Q: What does RPBE ΔSCF on r²SCAN+rVV10 geometries give for a surface Ir atom (bonded to 9 Ir, and to Cl of the adsorbate; level with the adsorbate-free surface's top heavy atom; one of 4 alike) beside reacted BCl3 (split into BCl2 (on Ir) and Cl (on Ir)) on adsorbate-free Ir (111) facet (surface coverage 0.98 nm⁻²) (remark: its lab check passed, but had no case like this; other products may be lower)?
A: The E_B(Ir 4f7/2) (E_F = 0, calibrated to one experimental line) is 60.48 eV and the Ir 4f7/2 chemical shift referenced to the substrate's own Ir 4f7/2 line is -0.33 eV.